Formula	Space group	System	Theory	Remark	Result
Al7 B1 N8	Cm, No. 8	La dopant on a B site (La_B), alloy with an ordered atomic arrangement	DD-RSH-CAM	this charge state isn't settled	r_min(La–N), charge state q = -2 2.29 Å; magnitude of the La displacement from its lattice site for defect charge -2 0.07 Å
h-boron nitride	-	La dopant on a B site (La_B)	DD-RSH-CAM	this charge state isn't settled	r_min(La–N), charge state q = +2 2.26 Å; magnitude of the La displacement from its lattice site for defect charge +2 1.38 Å; r_min(La–N), charge state q = +1 2.21 Å; magnitude of the La displacement from its lattice site for defect charge +1 1.22 Å; r_min(La–N), charge state q = 0 2.19 Å; magnitude of the La displacement from its lattice site for defect charge 0 1.07 Å